WC gives Zn at the Al position (ZnAl) (site 2 of 2) in orthorhombic Al2PSb (Pmc21) (1 in 16) (remark: doubtful: it includes the strain energy of another functional's geometry) an energy of substitution of 0.97 eV.

rev-vdW-DF2 predicts that Nb2GeO6 (Cc) (remark: doubtful: it includes the strain energy of another functional's geometry) has an E_f of -2.55 eV per atom.

r2SCAN+D3(BJ) gives a neutral F vacancy defect (VF) (site 2 of 5) in triclinic BaAgF5 (P-1) (28-atom cell) a net spin magnetisation per cell of 1 Bohr magnetons and a largest atomic spin magnetic moment of 0.514 Bohr magnetons.

PET-OMAD-S (machine-learned potential) predicts that the (100) surface of orthorhombic TiTaW4 (Cmmm) (4.5 Å film) has a specific surface energy of 2.98 J m-2.

r²SCAN gives ScRuRh2B (P4/mmm) a unit-cell edge length a of 4.071 angstrom and a unit-cell edge length c of 4.130 angstrom.

HSE06 predicts that tetragonal Hf2TaRu (P4/mmm) has a computed Eg of 0.00 eV.

r²SCAN predicts that Pb substituting for Ga (5-fold site) in Ca2Zn4Ga3Al (C222) (1 in 9) has a density of states within about 0.4 eV of the Fermi energy of 0.300 states/eV per atom.

GGA-PBEsol gives the (001) surface of monoclinic MgMnF4 (C2/c) (3.6 Å film) an ionization energy of 5.80 eV.

HSE03 gives the (110) surface of Fe5PtPd3Ni (P4mm) (3.7 Å film) a magnetic moment of 1.94 μB/atom.

GGA-PBEsol gives Ti2PtSiGe (Pmc21) an incompressibility of 172 GPa.

r²SCAN predicts that the (11-20) surface of trigonal Mn2Rh3Ge (P-3m1) (6.4 Å film) has a vacuum work function of 4.53 eV.

GGA-PBEsol predicts that monoclinic CsCd4P2Bi (C2/m) has a unit-cell edge length a of 7.715 angstrom, a lattice parameter b of 4.455 angstrom, a unit-cell edge length c of 13.38 angstrom, a density ρ of 6.279 g/cm³, a nearest-neighbor distance averaged over all atoms of 2.755 angstrom and an average bond length from Cs to its 12 closest atoms of 3.780 angstrom.

optB88-vdW gives the (100) surface of HfAuN (I4/mmm) (5.8 Å film) (remark: doubtful) a vacuum work function of 3.93 eV.

LDA gives the (11-20) surface of η-Ti3N2 (4.5 Å film) a density of states within about 0.2 eV of the Fermi energy of 0.649 states/eV per atom.

TASK gives tetragonal Ca3ZnTa4N4O8 (P-42m) a computed Eg of 1.86 eV.

HSE06 gives a (110) film of MgIrZn (about 9 Å thick, with Al for the outermost Mg) a computed Eg of 0.00 eV.

r²SCAN gives a neutral O vacancy defect (VO) (site 1 of 8) in monoclinic HfTi3O8 (Cm) (36-atom cell) (remark: doubtful: the moment doesn't fit the electron count, so bands are partly filled on this k-mesh) a net spin magnetisation per cell of 0.739 Bohr magnetons and a largest atomic spin magnetic moment of 0.199 Bohr magnetons.

r²SCAN predicts that hexagonal Sr2NiCuP2 (P-6m2) has a density of states within about 0.4 eV of the Fermi energy of 0.401 states/eV per atom.

HSE06 gives a slab model of the (101) surface of Mg3RhAg2 (about 9 Å thick (on the ordered crystal's own axes), with Au for the outermost Ag) a computed Eg of 0.00 eV.

MS-B86bl predicts that the (100) surface of tetragonal YPt3As (I4mm) (6.0 Å film) (remark: doubtful: it includes the strain energy of another functional's geometry) has a specific surface energy of 1.57 J m-2.

r2SCAN+D3(BJ)-ATM predicts that rhombohedral Nb4MoS10 (R3m) has a density of states within about 0.4 eV of the Fermi energy of 0.565 states/eV per atom.

HSE06 predicts that the (001) surface of monoclinic ScBiO3 (P21/c) (15.0 Å film) has a nearest-neighbor distance averaged over all atoms of 2.074 angstrom, a slab thickness d between the centres of the outermost atoms of 13.71 angstrom and a minimum nearest-neighbour distance of 1.970 angstrom.

optPBE-vdW predicts that a neutral Hf-on-Ir antisite defect (HfIr) (11-fold site) in hexagonal HfIr6Si4 (P-6m2) (33-atom cell, from the pure elements) (remark: doubtful: it includes the strain energy of another functional's geometry) has a defect formation energy of 0.42 eV.

GGA-PBEsol predicts that Cu3Al2GaTe6 (P31m) has an E_f of -0.20 eV per atom.